gas-phase reaction RhCl(CO)2 → RhCl(CO) + CO by a collision-limit estimate on PBE0-D3(BJ) (remark: not checked against measurements; spin-orbit coupling is treated only roughly) → log10 of the upper limit to the high-pressure-limit rate constant (s⁻¹) at 200 °C -4.3, log10 of the upper limit to the high-pressure-limit rate constant (s⁻¹) at 300 °C -0.6, log10 of the upper limit to the high-pressure-limit rate constant (s⁻¹) at 400 °C 2.0
the gas-phase reaction AlBr3(NHMe2) → AlBr3 + HNMe2 by a collision-limit estimate on ωB97M(2)//PBE0-D3(BJ) (remark: not checked against measurements) → log10 of the upper limit to the high-pressure-limit rate constant (s⁻¹) at 200 °C -1.0, log10 of the upper limit to the high-pressure-limit rate constant (s⁻¹) at 300 °C 2.4, log10 of the upper limit to the high-pressure-limit rate constant (s⁻¹) at 400 °C 4.8
gas-phase reaction LaCl3(py) → LaCl3 + pyridine, py: pyridine by a collision-limit estimate on CCSD(T)//PBE0-D3(BJ) (remark: not checked against measurements) → log10 of the upper limit to the high-pressure-limit rate constant (s⁻¹) at 200 °C 3.0, log10 of the upper limit to the high-pressure-limit rate constant (s⁻¹) at 300 °C 5.7, log10 of the upper limit to the high-pressure-limit rate constant (s⁻¹) at 400 °C 7.6
gas-phase reaction SeCl(NEtMe) → SeCl + NEtMe by a collision-limit estimate on ωB97M-V//PBE0-D3(BJ) (remark: not checked against measurements) → log10 of the upper limit to the high-pressure-limit rate constant (s⁻¹) at 200 °C -6.0, log10 of the upper limit to the high-pressure-limit rate constant (s⁻¹) at 300 °C -1.7, log10 of the upper limit to the high-pressure-limit rate constant (s⁻¹) at 400 °C 1.3